Calculations on K3Bi2InS6 [No. 12] with r²SCAN+rVV10 shifted to the HSE06 gap yield a calculated energy difference ΔE (absorption onset minus band gap) of 0.52 eV, a direct absorption onset at α = 10 μm⁻¹ of 3.19 eV, an α_direct at λ = 589 nm of 0.00 per μm and a η_max of an ideal 0.5 μm thick solar cell (direct transitions only) of 4.1 %.
Calculations on Ba2CuPoO6 [No. 225] with r²SCAN yield a C11 of 182 GPa, a C12 of 103 GPa and a C44 of 81.8 GPa.
With r²SCAN+U, we obtain for Sr2NpVO6 [No. 14] a modulus of the Np atomic spin moment with SO coupling of 1.75 μB, a modulus of the V atomic spin moment with SO coupling of 1.47 μB and a net μ_spin (SOC) of 3.88 μB per formula unit.
Calculations on SrIr2Al2 [I4/mmm] with r²SCAN yield a reflectance at 450 nm of 58 %, a reflectance at 550 nm of 60 %, a reflectance at 633 nm of 57 % and a reflectance at 650 nm of 55 %.
With GW (G0W0 from r²SCAN), we obtain for Sr2Sn [No. 62] a calculated lowest direct bandgap of 0.75 eV, a renormalisation factor Z at the valence-band maximum of 0.73, a QP renormalization factor Z_CBM of 0.74, a calculated band-gap energy (incl. SOC) of 0.73 eV and a calculated smallest same-k valence-to-conduction gap with SOC of 0.73 eV.
With r²SCAN shifted to the HSE06 gap, we obtain for N2H9InP2O8 [No. 43] a direct absorption onset at α = 1 μm⁻¹ of 6.62 eV, a calculated energy difference ΔE (absorption onset minus band gap) of 0.64 eV, a direct absorption onset at α = 10 μm⁻¹ of 7.55 eV, an α_direct at λ = 589 nm of 0.00 per μm and a η_max of an ideal 0.5 μm thick solar cell (direct transitions only) of 0.0 %.
With HSE, we obtain for SrIn2P2 [No. 194] a calculated lowest direct bandgap of 1.02 eV and a calculated band-gap energy (incl. SOC) of 1.02 eV.
With r²SCAN, we obtain for ZnMnTiS4 [Imma] a mean Bader effective charge QB of Zn of 0.99 e, a mean Bader effective charge QB of Mn of 1.32 e, a mean Bader effective charge QB of Ti of 1.87 e and a mean Bader effective charge QB of S of -1.04 e.
With r²SCAN+rVV10 shifted to the HSE06 gap, we obtain for BiCdI [P21/m] a principal refractive index at 589 nm (26° from a) of 3.35, a RI at 589 nm (along b) of 4.51 and a n at 589 nm along the indicatrix axis 13° from the crystallographic c axis of 4.31.
Calculations on FrAuGa [No. 64] with r²SCAN yield a CIELAB lightness L* of 73, a CIE 1976 a* coordinate of -4, a CIE b* of 4 and a chroma C* of 5.
Calculations on BaAu2Ge [No. 119] with r²SCAN yield a barium 5d density of states at the Fermi energy per eV per barium atom of 0.45, a gold 5d density of states at the Fermi energy per eV per gold atom of 0.084, a germanium 4s density of states at the Fermi energy per eV per germanium atom of 0.011 and a germanium 4p density of states at the Fermi energy per eV per germanium atom of 0.58.
Calculations on Hf2Co2Ga [No. 71] with r²SCAN yield a bulk modulus B of 156 GPa.